We ran r2SCAN+rVV10 on an isolated W adatom on 2 ML of pseudomorphic Pd on Ru(0001) (remark: the added element's arrangement is assumed) and found that its adatom–Pd bond length (shortest) at the lowest-barrier diffusion transition state is 2.29 Å, its adatom z coordinate at the saddle point of the easiest hop, with the clean surface's topmost atom at z = 0 is 1.56 Å, its q_Bader at the saddle point of the easiest hop is 0.89 e and its magnitude of the adatom's Hirshfeld magnetic moment (spin only) at the easiest hop's transition state is 0.90 μ_B.
When a single Rh adatom on Pd(111) is calculated with PBEsol, the shortest interatomic distance to Pd at the equilibrium adsorption site (lowest in energy) is 2.46 Å, the vertical distance above the outermost atom of the clean surface, at the minimum-energy site is 1.80 Å, the Bader partial charge at the energetically preferred site is 0.13 e, the absolute Hirshfeld spin moment of the adatom at its most stable site is 1.09 μ_B and the hcp-hollow energy minus fcc-hollow energy is 0.010 eV.